[DFT-r2SCAN] ScSbSe3 [P21/m] (remark: doubtful: this method may have relaxed the cell to another structure than the given one): average high-frequency dielectric constant = 9.691
[AM05] Pb2GeSn [P3m1]: mean atomic volume = 35.2 Å3/atom
[WC] yavapaiite-type BaGeP2O8 (remark: doubtful: it includes the strain energy of another functional's geometry): formation energy = -2.37 eV per atom
[DFT-PBEsol] Pb5GeSe6 [C2/m] (remark: doubtful: the gap is so narrow that the bands may be crossed or inverted): calculated min. direct gap = 0.072 eV